When a Mn atom occupying a Ga lattice site in GaN (charge -1, spin 5/2, about C3v symmetry, nucleus: N with 3 Ga at 1.90 to 1.91 Å and 1 Mn at 2.07 Å, 2.07 Å from the atom with the most spin, mean of 3 alike) is calculated with HSE, the Np↑ − Np↓ in the atom's PAW sphere is 0.017 electrons.
When a Ni atom occupying a Hf lattice site in monoclinic HfO₂ (space group P2₁/c, No. 14) (charge +2, spin 1, about C1 symmetry, nucleus: O with 1 Ni at 2.01 Å and 3 Hf at 2.19 to 2.58 Å, 2.96 Å from the atom with the most spin) is calculated with HSE (remark: a lower, rearranged state exists), the Np↑ − Np↓ in the atom's PAW sphere is 0.075 electrons.
We ran HSE on the complex formed by a N atom occupying an O lattice site and a N atom occupying an O lattice site in sapphire (Al₂O₃) (charge +2, spin 1, about C1 symmetry, nucleus: O with 4 Al at 1.85 to 2.01 Å, 3.24 Å from the atom with the most spin) and found that its Np↑ − Np↓ in the atom's PAW sphere is 0.022 electrons.
We ran HSE on a Tc atom occupying a Si lattice site in quartz (SiO₂) (space group P3₂21, No. 154) (charge +2, spin 1/2, about C2 symmetry, nucleus: O with 1 Si at 1.73 Å and 1 Tc at 1.75 Å, 1.75 Å from the atom with the most spin, mean of 2 alike) and found that its Np↑ − Np↓ in the atom's PAW sphere is 0.041 electrons.
We ran HSE on the complex formed by a F atom occupying an O lattice site and a vacancy on the Zn sublattice in ZnO (charge 0, spin 1/2, about C1 symmetry, nucleus: O with 3 Zn at 2.00 to 2.01 Å, with the most spin) and found that its Np↑ − Np↓ in the atom's PAW sphere is 0.678 electrons.
We ran HSE on the complex formed by antisite N on the O sublattice and H in an interstitial position in sinoite (Si₂N₂O) (charge +1, spin 1/2, about Cs symmetry, nucleus: N with 3 Si at 1.70 to 1.74 Å, 2.74 Å from the atom with the most spin, mean of 2 alike) and found that its Np↑ − Np↓ in the atom's PAW sphere is 0.036 electrons.
We ran HSE on P on Si's site next to a vacancy of N in β-Si3N4 (space group P63/m) (charge -3, spin 1/2, on the N site with 3 Si at a mean 1.74 Å, about Cs symmetry, nucleus: N with 2 Si at 1.62 to 1.63 Å, 2.75 Å from the atom with the most spin) (remark: its atoms moved far from the named sites) and found that its Np↑ − Np↓ in the atom's PAW sphere is 0.078 electrons.
We ran HSE on a Ge atom occupying a N lattice site in AlN (charge +2, spin 3/2, about C3v symmetry, nucleus: N with 4 Al at 1.84 to 1.91 Å, 3.17 Å from the atom with the most spin, mean of 6 alike) and found that its Np↑ − Np↓ in the atom's PAW sphere is 0.045 electrons.
We ran HSE on a Cu atom occupying a Hf lattice site in ordered Hf₀.₅Zr₀.₅O₂ (space group Pc, No. 7) (polar orthorhombic phase, Hf and Zr in alternate (001) planes, charge -1, spin 1, about C1 symmetry, nucleus: O with 1 Cu at 2.01 Å, 1 Hf at 2.04 Å and 1 Zr at 2.16 Å, 2.01 Å from the atom with the most spin, mean of 2 alike) and found that its Np↑ − Np↓ in the atom's PAW sphere is 0.141 electrons.
We ran HSE on a Ni atom occupying an In lattice site in c-In₂O₃ (charge -1, spin 1, on the In site with 6 O at a mean 2.18 Å, about S6 symmetry, nucleus: O with 3 In at 2.11 to 2.19 Å and 1 Ni at 2.15 Å, 2.15 Å from the atom with the most spin, mean of 6 alike) and found that its Np↑ − Np↓ in the atom's PAW sphere is 0.028 electrons.